| formula | symmetry | method | result |
|---|---|---|---|
| Co₄Ce₂GeP₃ | P4̄m2 | DFT (r2SCAN) | number of 5d electrons per cerium atom in filled states 2.6; number of 4f electrons per cerium atom in filled states 1.1; occupied Ce 4f band center relative to the Fermi level -0.81 eV; number of 3d electrons per cobalt atom in filled states 7.9; occupied Co 3d band center relative to the Fermi level -1.87 eV; number of 4s electrons per germanium atom in filled states 1.3 |
| Sr2MgAu3As4 | P-4m2 | DFT (r2SCAN) | bulk resistivity times mean free path along the axis where the product is largest 170 ×10⁻¹⁶ Ω m² |
| hemihedrite (Cr₆ZnPb₁₀Si₂O₃₂F₂) | - | DFT (r2SCAN) | main component Vzz of the EFG tensor at Zn -4.69 ×10²¹ V/m²; EFG asymmetry (Zn) 0.46; Zn quadrupolar coupling magnitude 13.8 MHz; max. NQR freq. (Zn) 3.99 MHz; main component Vzz of the EFG tensor at Si -1.42 ×10²¹ V/m²; EFG asymmetry (Si) 0.47 |
| C₂₀H₂₈N₂O₄ | P1̄ | r²SCAN+rVV10 | shear modulus G 5.8 GPa; E 15.7 GPa; Poisson's ratio ν 0.36; volumetric mass density 1.34 g/cm³; incompressibility K 16.0 GPa; AU 7.2 |
| V5Zn | Cmmm | DFT (r2SCAN) | logarithmic derivative of the magnetic moment with respect to volume 3.66; incompressibility K 131 GPa |
| BaPtCuBi2 | P21/m | r²SCAN+rVV10 | σ_abs/V for a small spherical nanoparticle in water at λ = 400–700 nm 16 μm²/μm³; σ_abs/V for a small spherical nanoparticle in water at λ = 700–1350 nm 8.2 μm²/μm³ |
| SrCu4Zn8 | I4/mmm | DFT (r2SCAN) | ε″ (interband, 0.5 eV) 144; ε″ (interband, 0.75 eV) 84; ε″ (interband, 1 eV) 49; ε″ (interband, 1.25 eV) 29; ε″ (interband, 1.5 eV) 20; ε″ (interband, 2 eV) 13 |
| In₂PdHf₆ | P6̄2m | DFT (r2SCAN) | unscreened Drude plasma energy 3.67 eV; minimum unscreened ħω_p over polarizations 1.74 eV; lowest-energy plasmon 14.66 eV; solar absorptance at zero transmittance 45 %; luminous transmittance T_lum for a 10 nm thin film 23 %; hyperbolic bandwidth 0.00 eV |
| CoRbO₂ | I4̄2d | hybrid DFT (HSE06) | computed smallest direct gap 2.81 eV |
| Ti2CoIr2AgAl2 | P-4m2 | DFT (r2SCAN) | mean Bader charge on titanium atoms 1.50 e; mean Bader charge on cobalt atoms -0.57 e; mean Bader charge on iridium atoms -2.71 e; mean Bader charge on silver atoms -0.74 e; mean Bader charge on aluminum atoms 1.86 e |
| NiCu₂GeO₄ | Fmm2 | r²SCAN+U | number of 4p electrons per germanium atom in filled states 1.0; occupied Ge 4p band center relative to the Fermi level -7.01 eV; number of 2p electrons per oxygen atom in filled states 5.1; occupied O 2p band center relative to the Fermi level -5.72 eV |
| GaPd₃Sr₄ | Pmm2 | DFT (r2SCAN) | λ at the reflectance dip 420 nm; reflectivity at the dip 39 % |